Computed values

Formula; Space group; Theory; Result
orthorhombic Ca2CoO4; Immm, No. 71; r2SCAN+U; "hyperbolic window width 0.99 eV; average interband ε₂ between 800 and 2500 nm 4.2"
monoclinic SrZrV2O8; C2/m, No. 12; r2SCAN; "G-modulus 31.6 GPa; Young's modulus 80.0 GPa; Poisson's ratio σ 0.26; mass per unit volume 3.66 g/cm^3; bulk modulus (K) 47.4 GPa; A^U 1.4"
monoclinic La4CoGa; C2/c, No. 15; r2SCAN; "bulk resistivity times mean free path along the axis where the product is largest 36.7 ×10⁻¹⁶ Ω m²; spin polarization of the current 29 %"
C7H6ClNO4S; P-1; r2SCAN+rVV10; "2p orbital population per C atom (occupied states) 2.9; VBM-referenced center of mass of the occupied C 2p partial DOS -4.45 eV; 1s orbital population per H atom (occupied states) 0.7; VBM-referenced center of mass of the occupied H 1s partial DOS -5.14 eV; 2p orbital population per O atom (occupied states) 4.6; VBM-referenced center of mass of the occupied O 2p partial DOS -2.75 eV"
ScFeRuP2; I-4m2; r2SCAN; "interband part of Im ε(ω) at a photon energy of 3 eV 13; interband part of Im ε(ω) at a photon energy of 5 eV 11"
rhombohedral Zr2Al4C5; R-3m, No. 166; r2SCAN; E_f -0.50 eV/atom
monoclinic InPuSn2Br8; P2/m, No. 10; r2SCAN+rVV10; μ_Pu 4.82 Bohr magnetons
orthorhombic KSr4(BO3)3; Ama2, No. 40; r2SCAN; "average net Bader charge per K atom 0.85 e; average net Bader charge per Sr atom 1.63 e; average net Bader charge per B atom 2.38 e; average net Bader charge per O atom -1.61 e"